First-principles data

formula & theory & remark & hop frequency per pathway for crossing the descending step at 25 °C [s⁻¹] & hop frequency per pathway for crossing the descending step at 100 °C [s⁻¹] & hop frequency per pathway for crossing the descending step at 250 °C [s⁻¹] & hop frequency per pathway for crossing the descending step at 400 °C [s⁻¹] \\
\hline
Au monomer at a close-packed step on Pt(100) & transition-state theory on RPBE with r2SCAN+rVV10's prefactor & the same calculation in r2SCAN+rVV10 missed its lab check on barriers & 62000 & 2e+06 & 1e+08 & 9.4e+08 \\